Computed values

We ran r²SCAN+rVV10 on the reaction Ru(EtCp)2 → C14H17Ru* + H* (by C-H scission; Ru(EtCp)2 = bis(ethylcyclopentadienyl)ruthenium) at a full inhibitor layer of (3-aminopropyl)triethoxysilane (bound by APTES → SiC9H22NO3* + ½ H2; 1.3 per nm²) on bare Ru(0001) (1.57 nm² cell) (remark: the inhibitors move aside, over an unknown barrier) and found that its Bader partial charge on the reacting Ru atom in the transition-state structure is 0.06 e, its Bader partial charge on the reacting C atom in the transition-state structure is -0.28 e and its Bader partial charge on the reacting H atom in the transition-state structure is -0.02 e.